Computed values

Compound, Case, Theory, Remark, "Energy to release F into an interstitial site 5.1 Å into GaN, Fermi level at the GaN conduction-band minimum [eV]"
an N vacancy with added F near the interface of Al2O3 on GaN(0001), "1.5 Å into the GaN from interface 1, the Ga face, (0001), of GaN against Al2O3", DFT-HSE06, one site in one model; the defect moves or rebonds away from this site; includes a wider rearrangement of the stack; its depth differs with its charge; not checked against measurements, 2.34